When an O atom (bonded to 3 In; 3.00 Å from the defect) at interstitial H (charge -1; as H on metal; nearest metals In at 1.8 Å, Zn at 2.7 Å, Zn at 2.7 Å, Ga at 2.9 Å and Ga at 3.3 Å) in amorphous InGaZnO4 of low density (5.24 g/cm³) is calculated with LAK on r²SCAN geometries (remark: such values missed their lab check; a learned potential made the glass; usually not the lowest form at this charge), the ¹⁷O quadrupole coupling C_Q (eQV_zz/h) is 6.08 MHz.